Calculated properties

InGaZnO₄ (P2/m), complex of a N dopant on an O site and a W dopant on an In site, Ga and Zn ordered in rows, charge +1, spin 1/2, on the In site with 6 O at a mean 2.19 Å and the O site with 1 Ga and 3 In at a mean 2.15 Å, about Cs symmetry, nucleus: W with 1 N at 1.80 Å and 5 O at 2.02 to 2.33 Å, part of the defect and with the most spin
functional: DD-PBE0 on HSE06 geometries
remark: transition-metal guests' couplings missed their lab check; sensitive to the k-mesh; much of the isotropic part may be the PAW potential's error; the PAW potential made test molecules' isotropic parts too large; rough, as it's sensitive to the k-mesh; the orbital term is left out, and may be large; the isotropic part lacks core polarization
isotropic ¹⁸³W hyperfine coupling a: -121 MHz

ordered Hf₀.₅Zr₀.₅O₂ (Pc), complex of a F dopant on an O site and a W dopant on a Hf site, polar orthorhombic phase, Hf and Zr in alternate (001) planes, charge 0, spin 3/2, on the O site with 2 Hf and 1 Zr at a mean 2.11 Å, about C1 symmetry, nucleus: W with 5 O at 2.04 to 2.16 Å and 1 F at 2.20 Å, part of the defect and with the most spin
functional: DD-PBE0 on HSE06 geometries
remark: transition-metal guests' couplings missed their lab check; much of the isotropic part may be the PAW potential's error; the PAW potential made test molecules' isotropic parts too large; the orbital term is left out, and may be large; the isotropic part lacks core polarization
isotropic ¹⁸³W hyperfine coupling a: -152 MHz